Computed values

crystal & theory & valence offset (film less substrate) [eV] & conduction offset (film less substrate) [eV] \\
\hline
ZnSb(010)/BaSnO$_{3}$(100) interface & r2SCAN+rVV10 with HSE06 band edges & 3.16 & 1.24 \\
PbTe(100)/NaF(100) interface & r2SCAN+rVV10 with HSE06 band edges & 4.55 & -3.90 \\
CdTe(110)/YScO$_{3}$(001) interface & r2SCAN+rVV10 with HSE06 band edges & 1.93 & -3.09 \\
cubic GeTe(110)/t-ZrO$_{2}$(001) interface, lattice match 3 & r2SCAN+rVV10 with HSE06 band edges & 4.36 & -1.05 \\
SrHCl(001)/SrTiO$_{3}$(100) interface, lattice match 4 & r2SCAN+rVV10 with HSE06 band edges & -0.0598 & 1.65 \\
P-4m2 AlInP2(100) [zincblende (110)] on P42/mnm SnO2(110), fit 3 & r2SCAN+rVV10 with HSE06 band edges & 2.44 & 1.77 \\
C2/m MgV2O6(001) on R-3c Al2O3(01-12) & r2SCAN+rVV10 with HSE06 band edges & -0.569 & -4.78 \\
BaTe(100)/hexagonal CdSe(10$\bar{1}$0) interface & r2SCAN+rVV10 with HSE06 band edges & 0.476 & 1.06 \\
SrO(100)/Hf$_{2}$N$_{2}$S(01$\bar{1}$1) interface & r2SCAN+rVV10 with HSE06 band edges & -1.16 & 1.86 \\
LiCl(100)/Si(100) interface, lattice match 2 & r2SCAN+rVV10 with HSE06 band edges & -3.40 & 3.38 \\
Ge$_{2}$Sb$_{2}$Te$_{5}$(0001)/ferroelectric orthorhombic HfO$_{2}$(100) interface & r2SCAN+rVV10 with HSE06 band edges & 3.78 & -1.93 \\
KF(100)/SrTiO$_{3}$(100) interface & r2SCAN+rVV10 with HSE06 band edges & -2.93 & 2.14 \\
BiTaO$_{4}$(110)/AlGaN$_{2}$(010) [wurtzite (10-10)] interface, lattice match 2 & r2SCAN+rVV10 with HSE06 band edges & -1.04 & -1.22 \\
Xe(110)/SiB$_{3}$(010) interface & r2SCAN+rVV10 with HSE06 band edges & -1.41 & 3.37 \\
Ar(111)/Zr$_{3}$GeO$_{8}$(101) interface, lattice match 3 & r2SCAN+rVV10 with HSE06 band edges & -4.06 & 0.631 \\
Pd$_{3}$P$_{2}$S$_{8}$(0001)/Sb$_{2}$Te$_{3}$(0001) interface & r2SCAN+rVV10 with HSE06 band edges & -2.12 & 0.196 \\
Fm-3m SrTe(100) on Pm-3m BaSnO3(100) & r2SCAN+rVV10 with HSE06 band edges & 2.32 & 1.93 \\
Rb$_{2}$S$_{3}$(110)/K$_{2}$S$_{3}$(110) interface & r2SCAN+rVV10 with HSE06 band edges & 0.0924 & 0.120 \\
P42/mnm SnO2(100) on Fm-3m NaF(100) & r2SCAN+rVV10 with HSE06 band edges & 1.82 & -4.16 \\
Th$_{3}$N$_{4}$(0001)/Rb$_{2}$Se$_{3}$(110) interface & r2SCAN+rVV10 with HSE06 band edges & 0.300 & 0.991 \\
BaTe$_{3}$(100)/GaAs(110) interface, lattice match 4 & r2SCAN+rVV10 with HSE06 band edges & -0.560 & -0.484 \\
BiScO$_{3}$(010)/cubic La$_{2}$O$_{3}$(110) interface & r2SCAN+rVV10 with HSE06 band edges & -0.360 & -1.68 \\
Ba$_{2}$OTe(001)/cubic GeTe(110) interface & r2SCAN+rVV10 with HSE06 band edges & -0.742 & 1.39 \\
CdF$_{2}$(111)/TiS$_{2}$(0001) interface, lattice match 2 & r2SCAN+rVV10 with HSE06 band edges & -3.01 & 1.60 \\
ThO$_{2}$(110)/trigonal Si$_{3}$N$_{4}$(10$\bar{1}$0) interface & r2SCAN+rVV10 with HSE06 band edges & -2.08 & -2.20 \\
InSe(0001) (P6$_{3}$/mmc)/CaF$_{2}$(111) interface & r2SCAN+rVV10 with HSE06 band edges & 4.00 & -4.37 \\
CaSO$_{4}$(001)/BAs(110) interface & r2SCAN+rVV10 with HSE06 band edges & -3.09 & 3.37 \\
Sb$_{2}$Se$_{3}$(101)/Cu$_{3}$NbS$_{4}$(110) interface & r2SCAN+rVV10 with HSE06 band edges & -0.231 & -1.47 \\
InGa$_{3}$N$_{4}$(010) [wurtzite (11-20)]/CrCl$_{3}$(0001) interface & r2SCAN+rVV10 with HSE06 band edges & 2.35 & 0.627 \\
MoO$_{3}$(100)/cubic ZnS(110) interface & r2SCAN+rVV10 with HSE06 band edges & -2.38 & -2.58 \\
Pmn21 Cu2MgSiS4(110) on P-3m1 La2O3(0001) & r2SCAN+rVV10 with HSE06 band edges & 1.66 & -0.506 \\
RuSi(100)/RbH(100) interface & r2SCAN+rVV10 with HSE06 band edges & 3.08 & -0.122 \\